Computed values

r2SCAN meta-GGA run on MgFeSiO4 (Imma) finished: maximum magnetic moment on an individual atom = 3.42 μB, net magnetization = 0.00 T, energy of the lowest non-ferromagnetic order relative to the ferromagnetic state = -13 meV per magnetic atom
r²SCAN+U run on MnAuF6 (I4/mmm) finished: magnetization M = 0.0 μ_B/atom
r²SCAN+rVV10 with independent particles and HSE06's gap, where absorption reaches 1 per μm run on LiLuBr2Cl2 (P2/c), gap: HSE06, wavelength: 589, thickness: 500 (remark: by direct transitions alone, 0.21 eV above the indirect gap) finished: E(α = 1 μm⁻¹) = 5.36 eV
r²SCAN+rVV10 run on HgRuBr2F4 (C2/m) finished: computed direct band gap = 0.84 eV
r2SCAN meta-GGA run on Y2ZnPbBi (R-3m) finished: heat of formation = -0.8 eV per atom
HSE06 hybrid DFT run on AgPdF3 (I4/mcm) finished: computed band-gap energy = 3.0 eV
r2SCAN meta-GGA run on LiBaLaWO6 (I-4) finished: volumetric mass density = 7.22 g/cm3, signed distance to the hull of all other phases (positive above) = 23 meV/atom, cohesive energy = 6.23 eV per atom
r2SCAN meta-GGA run on KSr2Ga6 (P6/mmm) finished: volume = 27 Å^3/atom
r²SCAN+U run on MnPd2F6 (P21) finished: volumetric mass density = 5.16 g/cm3, signed distance to the hull of all other phases (positive above) = 43 meV/atom
r²SCAN+U run on Rb2Cr3F9 (P1) finished: heat of formation = -2.9 eV per atom
r2SCAN meta-GGA run on LiSi (I41/a) finished: K0 = 56 GPa
r2SCAN meta-GGA run on TiVMn (P4/nmm) finished: heat of formation = -0.1 eV per atom